DFT results

Compound & Space group & System & Functional & Remark & Result \\
\hline
hafnia (HfO$_{2}$) & Pca2$_{1}$ & titanium-vacancy pair (Ti$_\text{Hf}$–v$_\text{O}$), -1 charge state, spin-1/2, at the O site with 4 Hf neighbors at an average distance of 2.18 Å, near-C1 symmetry & DD-PBE0 on HSE06 geometries & the electron may be partly the host's own & total spin population on the Hf atoms 0.01 electrons; total spin population on the O atoms 0.08 electrons; total spin population on the Ti atoms 0.91 electrons \\
HfZrO4 & Pc & Sr on Hf's site next to Y on Hf's site, polar orthorhombic phase, Hf and Zr in alternate (001) planes, charge 0, spin 1/2, about C1 symmetry & r2SCAN on HSE06 geometries & a lower, rearranged state exists & total spin population on the Hf atoms -0.01 electrons; total spin population on the O atoms 1.04 electrons; total spin population on the Sr atoms 0.00 electrons; total spin population on the Y atoms 0.00 electrons; total spin population on the Zr atoms -0.03 electrons \\
α-quartz silicon dioxide & - & hafnium-sodium pair (Hf$_\text{Si}$–Na$_\text{i}$), spin-1/2 center with charge 0 and roughly C1 symmetry & PBEsol on HSE06 geometries & this charge is never the stable one & total spin population on the Hf atoms 0.47 electrons; total spin population on the Na atoms 0.01 electrons; total spin population on the O atoms 0.46 electrons; total spin population on the Si atoms 0.06 electrons \\
hafnium orthosilicate (HfSiO$_{4}$) & I4$_{1}$/amd & titanium substitutional on hafnium (Ti$_\text{Hf}$), spin-1/2 center with charge +1 and roughly C1 symmetry & PBEsol on HSE06 geometries & - & total spin population on the Hf atoms -0.02 electrons; total spin population on the O atoms 1.03 electrons; total spin population on the Si atoms -0.01 electrons; total spin population on the Ti atoms -0.01 electrons \\